First-principles data

Within LDA, the (11-20) surface of In2AlSb3 [P3m1] (4.5 Å film) (remark: doubtful: it includes the strain energy of another functional's geometry) is found to have a surface formation energy of 0.51 J m⁻².

HfY2SiO7 (010) [Cm] (film 13.8 angstroms in thickness) was studied in PBEsol, where its surface formation energy equals 1.18 J m⁻².

Within PBEsol, the (11-20) surface of NiFe [P-6m2] (4.9 Å film) is found to have a surface formation energy of 2.61 J m⁻².

Zn3HgCdS5 (11-20) [R3m] (film 5.9 angstroms in thickness) was studied in PBE (remark: doubtful: it includes the strain energy of another functional's geometry), where its surface formation energy equals 0.30 J m⁻².

Bi2AlIn (11-20) [R-3m] (film 6.4 angstroms in thickness) was studied in PET-MAD-S 1.6 (machine-learned potential), where its surface formation energy equals 0.38 J m⁻².

Zn3MgO4 (11-20) [P3m1] (film 6.6 angstroms in thickness) was studied in rigid-ion Morse (force field), where its surface formation energy equals 1.27 J m⁻².

Within PBE+D3(BJ), chalcopyrite-type ZnGeP2 (110) (film 7.8 angstroms in thickness) (remark: doubtful: it includes the strain energy of another functional's geometry) is found to have a surface formation energy of 0.98 J m⁻².

Within LDA, HgCdSSe (11-20) [P3m1] (film 8.4 angstroms in thickness) is found to have a surface formation energy of 0.34 J m⁻².

Within SevenNet-0 (machine-learned potential), 1T-NiTe2 (11-20) (film 3.9 angstroms in thickness) (remark: doubtful) is found to have a surface formation energy of 0.31 J m⁻².

Within PET-OMat-S (machine-learned potential), the (010) surface of CoPtCu5 [Cm] (3.9 Å film) is found to have a surface formation energy of 1.78 J m⁻².

Within optB86b-vdW, SnPb2Se3 (100) [I4/mmm] (film 6.4 angstroms in thickness) (remark: doubtful: it includes the strain energy of another functional's geometry) is found to have a surface formation energy of 0.64 J m⁻².

hexagonal CoMnGe (11-20) (film 8.2 angstroms in thickness) was studied in SevenNet-0 (machine-learned potential), where its surface formation energy equals 1.48 J m⁻².

PbAu2BaO4 (010) [C2/m] (film 5.7 angstroms in thickness) was studied in PBE, where its surface formation energy equals 0.33 J m⁻².

Within WC, bcc Hg (001) (film 9.4 angstroms in thickness) (remark: doubtful: it includes the strain energy of another functional's geometry) is found to have a surface formation energy of 0.43 J m⁻².

AlB2-type LuB2 (11-20) (film 11.3 angstroms in thickness) was studied in rev-vdW-DF2 (remark: doubtful: it includes the strain energy of another functional's geometry), where its surface formation energy equals 2.75 J m⁻².

The (10-10) surface of Co2NiSi6 [P-3m1] (13.1 Å film) was studied in PBEsol, where its surface formation energy equals 2.14 J m⁻².

The (110) surface of B2 CoTi [Pm-3m] (8.4 Å film) was studied in EAM (force field), where its surface formation energy equals 1.70 J m⁻².

Within PBE, In2Ba3O6 (101) [I4/mmm] (film 8.2 angstroms in thickness) (remark: doubtful: it includes the strain energy of another functional's geometry) is found to have a surface formation energy of 0.65 J m⁻².

Within optB88-vdW, Pb2SSe (110) [P4/mmm] (film 12.0 angstroms in thickness) (remark: doubtful: it includes the strain energy of another functional's geometry) is found to have a surface formation energy of 0.37 J m⁻².

Within PET-OMAD-S (machine-learned potential), Mo2NbCN2 (11-20) [P3m1] (film 4.4 angstroms in thickness) is found to have a surface formation energy of 2.82 J m⁻².

AlNiCoFe (110) [P4mm] (film 8.1 angstroms in thickness) was studied in PET-OMat-S (machine-learned potential), where its surface formation energy equals 1.82 J m⁻².

The (110) surface of WP [I41md] (4.5 Å film) was studied in PET-OMat-S (machine-learned potential), where its surface formation energy equals 1.76 J m⁻².

Within LDA, NbC (110) [F-43m] (film 5.1 angstroms in thickness) (remark: doubtful: it includes the strain energy of another functional's geometry) is found to have a surface formation energy of 2.30 J m⁻². Experimentally, NbC (Fm-3m) has a mean surface energy of 2.35 J/m².

Within PBEsol, AlSc2 (10-10) [P63/mmc] (film 12.6 angstroms in thickness) is found to have a surface formation energy of 1.56 J m⁻².